[rev-vdW-DF2] indium tin telluride InSnTe (space group R-3m, rhombohedral): volume = 37 Å³ per atom